Simulation summary

K2NiF4-type F4MgRb2 (space group I4/mmm, #139) by PBEsol -> ε_s 6.4
Cs3I5Li2 (space group Imm2, #44) by r²SCAN -> ε_s 7.1